(301) CoSi surface (P213), outer planes as cut: Si/Si/Si2/Co at depths of 0.0/0.1/0.3/0.6 Å / rev-vdW-DF2 (remark: not checked against measurements) / γ_surf (at mid-range chemical potentials) 2.29 J/m² / γ_surf (Si-poor limit) 2.51 J/m² / γ_surf (Si-rich limit) 2.07 J/m²
ZnO (P63mc), Cd substituting for Zn at the I2 intrinsic stacking fault on (0001), charge 0 / PBEsol on r2SCAN geometries (remark: not checked against measurements) / ΔE_seg (site adjacent to the fault plane, nearest position, negative = segregation favored) -0.017 eV
diamond (C), O_C, charge +2, no free-carrier scattering, 1e20 defects/cm³ / HSE06 (partly with r2SCAN force constants) + T-matrix and Boltzmann transport (remark: the same calculation in r2SCAN missed its lab check on dopants that give free carriers; from a small supercell, whose images affect the defect strongly) / mean phonon-defect scattering rate at 4 THz (force-constant perturbation only) 0.90 ns⁻¹ / mean phonon-defect scattering rate at 6 THz (force-constant perturbation only) 7.1 ns⁻¹ / mean phonon-defect scattering rate at 8 THz (force-constant perturbation only) 57 ns⁻¹ / mean phonon-defect scattering rate at 12 THz (force-constant perturbation only) 180 ns⁻¹ / mean phonon-defect scattering rate at 16 THz (force-constant perturbation only) 38 ns⁻¹ / mean phonon-defect scattering rate at 24 THz (force-constant perturbation only) 63 ns⁻¹
β-Si3N4(0001) with 6.0 NH2 and 6.0 NH per nm², F atom (in F5H5HfN3W; bonded to W) of the adsorbed product of the step Hf-N-H* + WF6 → Hf-N-WF5* + HF (earlier: HfCl4 binds at N-H and loses Cl as HCl, then NH3 replaces the grafted group's Cl with NH2, releasing HCl (three times)), coverage 0.67 per nm² / r2SCAN+rVV10 (remark: the product may have lower forms) / d_F-W 1.93 angstrom / height z (z = 0 at the top heavy atom of the adsorbate-free surface) 4.1 angstrom
the aqueous cleavage of the Si-O bond of Si(OH)3-OHf(OH)3 (a cluster model of a silicate of Hf) by H3PO4, 3 further explicit waters, etchant at 1 mol/L, associative path / LC-ωPBE-D3(BJ)/SMD//B3LYP-D4 (remark: this method missed its lab check; includes the metal's uptake of water; the metal may hold too few waters; forms with a further bridge, which can be much lower, were left out) / free energy of the pre-reaction complex with respect to the isolated reactants at 25 °C -60.3 kJ/mol / free energy of TS1 (Si–O formation with H transfer) relative to the isolated reactants at 25 °C -2.7 kJ/mol / ΔG(separated reactants → intermediate adduct) at 25 °C -15.0 kJ/mol / ΔG(isolated reactants → transition state 2) for cleavage of the Si–O bond at 25 °C 2.4 kJ/mol / G_rel of the product complex (25 °C, reference: infinitely separated reactants) -44.7 kJ/mol
a 6-atom Au cluster on a free monolayer of MoS2, with one top S in 16 missing, lowest form found, unreacted with the surface / GGA-PBEsol (remark: the same calculation in r2SCAN+rVV10 missed its lab check; each separated part has a vacancy of its own) / cluster binding energy per atom vs. separated adatoms on the surface (positive = bound) -0.48 eV / reaction energy for cluster(N) → cluster(N−1) + isolated adatom, all adsorbed -0.75 eV / splitting energy into 4-atom + 2-atom adsorbed clusters -0.18 eV / splitting energy into 3-atom + 3-atom adsorbed clusters -0.18 eV
a-InGaO (In:Ga = 3:1), O atom (bonded to 3 In at 2.04 to 2.11 Å), defect-free, quenched sample 3 / r2SCAN with semicore states (remark: such values missed their lab check; a learned potential made the glass) / C_Q (e²qQ/h) of ¹⁷O 5.74 MHz
pristine Ru(0001), reaction SiH3(NiPr2) → SiH2(NiPr2)* + H* (SiH3(NiPr2) = (diisopropylamino)silane) at a full inhibitor layer of (dimethylamino)trimethylsilane (bound by SiMe3(NMe2) → SiC5H14N* + ½ H2; 1.9 per nm²), less one molecule per cell,, 1.57 nm² cell / rev-vdW-DF2//r2SCAN+rVV10 (remark: not checked against measurements) / reaction energy to the adsorbed products, relative to the separated reactants -3.51 eV
diamond-cubic Ge (Fd-3m), Mo_Ge, net spin 2 μB at charge 0 and 1 μB at charge -1 / DD-r2SCAN (remark: the spin is unsure; one charge would lose its carrier to a band; such values missed their lab check) / E(q = 0, R_eq of q = -1) − E(q = 0, R_eq of q = 0) 0.07 eV / HR factor, q = 0, starting at the q = -1 geometry 3.3 / ħω_eff, charge state q = 0, along the 0/-1 configuration coordinate 20 meV / E(q = -1, R_eq of q = 0) − E(q = -1, R_eq of q = -1) 0.07 eV / HR factor, q = -1, starting at the q = 0 geometry 3.2 / ħω_eff, charge state q = -1, along the 0/-1 configuration coordinate 21 meV
surface decomposition of SiFI2* to SiFI* + I* on the Si termination of Mo3Si(110) / harmonic transition-state theory on optB88-vdW//rev-vdW-DF2 (remark: the same calculation in rev-vdW-DF2 missed its lab check on barriers) / log10 of the rate constant of the forward reaction in s⁻¹ at 200 °C 10.3 / log10 of the rate constant of the forward reaction in s⁻¹ at 300 °C 10.7 / log10 of the rate constant of the forward reaction in s⁻¹ at 400 °C 11.0 / base-10 logarithm of the per-site reverse rate constant in s⁻¹ at 300 °C and unit coverages 11.9
electron-impact fragmentation of ZrOCl gas into the cation ZrO⁺ and the atomic anion Cl⁻ / B2GP-PLYP-D3(BJ)//ωB97X-D3(BJ) (remark: not checked against measurements) / thermochemical threshold E_th(0 K) 8.10 eV
aluminum–iridium neutral-atom pair in isolation, lowest electronic state found, relative to the separate atoms / scalar-relativistic Hartree-Fock (remark: not checked against measurements) / pair interaction energy at an interatomic distance of 0.25 Å 9393.8 eV / pair interaction energy at an interatomic distance of 0.3 Å 5998.8 eV / pair interaction energy at an interatomic distance of 0.35 Å 4028.7 eV / pair interaction energy at an interatomic distance of 0.4 Å 2811.4 eV / pair interaction energy at an interatomic distance of 0.45 Å 2003.7 eV / pair interaction energy at an interatomic distance of 0.5 Å 1449.5 eV
CH3N(CH2)CH2CH(CH3)O on Ni-terminated δ-Ni2Si(100), axes b < a < c / rev-vdW-DF2 / smallest bond length between C of the adsorbate and Ni of the surface 1.94 angstrom / smallest bond length between N of the adsorbate and Ni of the surface 1.99 angstrom / smallest bond length between O of the adsorbate and Si of the surface 1.73 angstrom / smallest bond length between O of the adsorbate and Ni of the surface 2.15 angstrom / longest intra-adsorbate C-N bond length 1.48 angstrom / longest carbon-carbon bond length in the adsorbate 1.56 angstrom
InGaZnO4 (R3m) with Si on 25% of the In sites (3.1×10²¹ cm⁻³), crystal with Ga and Zn in separate layers, periodic array of neutral dopants, at the undoped r2SCAN lattice, no spin-orbit coupling / r²SCAN (remark: not checked against measurements) / Fermi level relative to the conduction band minimum 1.925 eV
amorphous InGaZnO4, O atom (bonded to 2 In and 1 Ga; 3.44 Å from the defect) at interstitial H (charge -1; as H on metal; nearest metals Ga at 1.6 Å, In at 2.1 Å, In at 2.7 Å, Zn at 3.3 Å and In at 3.4 Å) / r²SCAN (remark: not checked against measurements; a learned potential made the glass; usually not the lowest form at this charge; without the cell's charged background, about 0.2 eV higher per unit of positive charge; with the core hole its sign may differ) / initial-state O 1s core-level shift (CLS) from the mean O binding energy in the defect-free film 0.06 eV / O 1s binding energy shift without final-state effects, relative to the same atom in the absence of the defect 0.11 eV
gas-phase reaction Al(MeCp)(CH3)2 → Al(CH3)2 + MeCp / rev-vdW-DF2//PBE0-D3(BJ) (remark: not checked against measurements) / enthalpy change for the reaction at 298 K 301.4 kJ/mol
SiO2 film on the Si(001) substrate in model 3, Si atom (bonded to 2 O at 1.64 to 1.92 Å and 2 Si at 2.35 to 2.38 Å; 4.1 Å from the defect's centre; 0.9 Å into the Si from the interface) at a Si vacancy (charge 0; 0.6 Å into the Si from the interface) in a stack / HSE06 ΔSCF (remark: atoms' shifts narrowly missed their lab check; one small model of the interface; includes a wider rearrangement of the stack; atoms move off their sites; the frozen core made Si's shifts 12% too large in test molecules) / BE(Si 2p) − mean BE(Si 2p inside defect-free Si) 2.20 eV
adlayer of RhCp on Rh(111), 1.57 nm² cell / RPBE//rev-vdW-DF2 (remark: not checked against measurements) / adlayer formation energy per adsorbate at 0.6/nm², with bulk Rh, gaseous CH4 and gaseous H2 as reference states 6.17 eV / adlayer formation energy per adsorbate at 1.9/nm², with bulk Rh, gaseous CH4 and gaseous H2 as reference states 6.47 eV / adlayer formation energy per adsorbate at 2.5/nm², with bulk Rh, gaseous CH4 and gaseous H2 as reference states 6.47 eV / adlayer formation energy per adsorbate at 3.2/nm², with bulk Rh, gaseous CH4 and gaseous H2 as reference states 6.62 eV / adlayer formation energy per adsorbate at 3.8/nm², with bulk Rh, gaseous CH4 and gaseous H2 as reference states 6.87 eV / adlayer formation energy per adsorbate at 4.5/nm², with bulk Rh, gaseous CH4 and gaseous H2 as reference states 7.01 eV
a shorted capacitor of polar (Pca21) Hf0.5Zr0.5O2 (001) between W(110) electrodes, 8 cation planes thick, ordered alloy, bcc W strained to fit the film, abrupt single-domain model, polarization counted from cubic fluorite, with 1/2 O removed and 1/2 F added for each outermost cation at its top interface, polarized toward the top interface, at the interface that the polarization points toward / r2SCAN+rVV10 (remark: not checked against measurements) / largest outward offset of the film's O from its terminal cation layer 0.44 angstrom
gas-phase reaction RhCl(CO)2 + N2H4 → Rh(NH2NH)(CO)2 + HCl / transition-state theory with Eckart tunneling on PW6B95-D3(BJ)//ωB97X-D3(BJ) (remark: the same calculation in ωB97M-V missed its lab check on rates; overstated, as the saddle lies below the reactants; the pair may be trapped as a complex) / log10 k_HPL at 100 °C (k in cm³/molecule/s) -10.1 / log10 k_HPL at 200 °C (k in cm³/molecule/s) -10.6 / log10 k_HPL at 300 °C (k in cm³/molecule/s) -11.3 / log10 k_HPL at 400 °C (k in cm³/molecule/s) -11.9
the gas-phase ligand exchange NbBr5 + Zn(C2H5)2 → Nb(C2H5)Br4 + Zn(C2H5)Br / ωB97X-D3(BJ) / length of the reacting Nb–Br bond in the first reactant 2.45 angstrom / BO_Mayer(Nb–Br) of the reacting bond in reactant 1 1.16 / Hirshfeld charge q_Nb in reactant 1 0.61 e / Zn–C bond length (reacting bond, second reactant) 1.96 angstrom / MBO of the reacting Zn–C bond in reactant 2 0.97 / zinc partial charge in reactant 2 (Hirshfeld scheme) 0.48 e
amorphous mixed oxide of indium, gallium and zinc in the atomic proportions 3:1:2, O atom (neighbours Ga at 1.90 Å (which has 4 O), Zn at 1.98 Å (4 O), In at 2.13 Å (5 O); 1.72 Å from the defect) at an O vacancy (charge +2; the missing O was bonded to 3 In and 1 Ga; nearest metals Ga at 2.2 Å, In at 2.3 Å, In at 2.4 Å, In at 2.5 Å and Zn at 3.2 Å) / HSE06 on r2SCAN geometries (remark: such values missed their lab check; a learned potential made the glass) / C_Q (e²qQ/h) of ¹⁷O 2.44 MHz / asymmetry parameter η of the electric field gradient tensor 0.51
gaseous Zr(C6H10NO)2(NEt2)2 (C6H10NO has SMILES CN=C(C)C=C(C)[O-]), from the crystal with space group C2/c, 2 formula units per primitive cell / rev-vdW-DF2 / total dipole moment 4.60 D / d_avg(Zr–O) 2.090 angstrom / d_avg(Zr–N) 2.238 angstrom
the gas-phase dissociative electron attachment e⁻ + HfH(NMe2)2 → HfH(NMe2)⁻ + NMe2 / B2GP-PLYP-D3(BJ)//ωB97X-D3(BJ) (remark: not checked against measurements; spin-contaminated) / thermochemical threshold E_th(0 K) 4.01 eV